Simulation summary

PET-MAD-S 1.6 (machine-learned potential) gives ordered Hf₀.₅Ti₀.₅C (space group Pmmn) an incompressibility of 223 GPa.
DFT-r2SCAN predicts that Nb4CrN5 (space group I4/mmm) (remark: not the ground state) has a net magnetization of 0.3 μ_B/atom.
DFT-HSE06 gives NaLiBa₂Pd₂H₆ (space group P3̄m1) a calculated minimum vertical band gap of 2.610 eV.
DFT-PBE predicts that InGaScAlO₆ (space group Cm) has an E_f of -2.4 eV atom⁻¹.
DFT-PBE gives SrMn9Ge2 (space group I41/amd) a maximum atom-resolved spin moment of 2.770 Bohr magnetons.
DFT-PBE gives Zn₃Ge₃P₄F₄ (space group Imm2) (at 1.5 GPa) an average volume per atom of 18 Å3/atom.
DFT-PBE gives TiSiO₄ (titanium orthosilicate) (space group Pmma) (+0.75% (001) biaxial strain) (remark: doubtful) an electron band mass of 1.38 mₑ.
DFT-PBEsol predicts that SnC (tin carbide) (space group P6₃mc) has a direction-averaged hole mass mh (harmonic mean) of 0.203 mₑ.
PBE+D3 gives ordered In₀.₅Ga₀.₅S (space group P3̄m1) ((0001) biaxial strain, ε∥ = +1.5%, ε⊥ = 0) a calculated minimum vertical band gap of 0.569 eV.
PET-MAD-S 1.6 (machine-learned potential) predicts that Li₂TaNbO₆ (space group R3) (uniaxial strain ε = -1.5% along [0001]) has a strain-induced change in total energy of 1.547 meV/atom and a longitudinal stress in uniaxial tension (+) or compression (−) of -3.103 GPa.
DFT (LDA) gives KAgPdBr4 (space group Pmmm) (remark: doubtful: the gap is so narrow that the bands may be inverted) a direction-averaged hole mass mh (harmonic mean) of 0.982 mₑ.
DFT-PBE gives Sc3Ga2AlN6 (space group Cm) (+1.6% biaxial strain in the (100) plane) (remark: without LO-TO splitting) an ω_max(Γ) of 701 cm-1.
DFT-PBEsol gives CuBi (space group R-3m) an E_f of 0.2 eV atom⁻¹.
DFT-PBEsol predicts that LaLuAl2O6 (space group Imm2) (-0.5% biaxial strain in the (100) plane) has an average volume per atom of 10 Å3/atom.
DFT-r2SCAN predicts that MgHgSeTe (space group R3m) (uniaxial strain ε = -4.5% along [11̄00]) (remark: without LO-TO splitting) has an ω_max(Γ) of 256 cm-1.
DFT-r2SCAN gives TiSiN₂O (space group Cc) an average volume per atom of 14 Å3/atom.